Within r2SCAN+rVV10, SiMe2(NMe2)2 adsorbed on bare hexagonal La2O3(0001) (molecular adsorbate, areal density 0.83 nm⁻²) is found to have a shortest bond from adsorbate N to surface La of 2.61 Å, a shortest bond from adsorbate Si to surface O of 1.71 Å, a largest change in Si-N bond length on adsorption of 0.265 Å, a largest change in Si-C bond length on adsorption of 0.028 Å and a largest change in C-N bond length on adsorption of 0.012 Å.